| crystal | space group | case | theory | remark | result |
|---|---|---|---|---|---|
| parallel bilayer of boron phosphide on WS2 with its upper layer shifted 5/12 of the cell's long diagonal from AbA Ab stacking | - | sites lettered from the bottom, anions in capitals, strained to a common lattice, AbA Bc is at 1/3 | r2SCAN+rVV10 | not checked against measurements | energy relative to AbA Bc stacking 9.04 meV per unit cell; interlayer distance between facing atomic planes 3.441 Å; out-of-plane potential difference (top minus bottom, in vacuum) 133.4 mV |
| Si-Ge bond breaking by F⁻(aq) in SiGe modeled as a SiH2(GeH3)-GeH3 cluster | - | explicit solvation by 3 further H2O, 1 mol dm⁻³ etchant, associative mechanism as an alternative to the lowest route found | ωB97M-V/C-PCM//B3LYP-D4 | this method missed its lab check; rough, as a constrained structure stands in for a saddle; ωB97M-V's barriers for Ge and SiGe are far above those from measured etch rates | activation free energy at 25 °C (largest rise from the reactants or any earlier minimum) 74.0 kJ mol⁻¹ |
| B interstitial at the coincidence-site-lattice interface between NiAl(110) and Ta-terminated TaN(0001) with the WC structure | - | one solute atom per 1.51 nm², with TaN strained 1.5% and -0.6% to fit a 13:20 surface-cell match at 16.1° rotation | RPBE | not checked against measurements; an idealized interface, with no sites tried inside the TaN | E_seg at the most stable site, relative to a bulk NiAl interstitial site (negative = bound) -3.05 eV |
| SrPd2Si2 | I4/mmm | structure optimized with r2SCAN | HSE06 | - | product of bulk resistivity and electron mean free path for current along a, with constant mean free path 10.8 ×10⁻¹⁶ Ω m²; (ρ₀λ)_c, constant mean free path 11.5 ×10⁻¹⁶ Ω m²; product of bulk resistivity and electron mean free path ρ0λ (constant λ, conductivity averaged over directions) 11.0 ×10⁻¹⁶ Ω m² |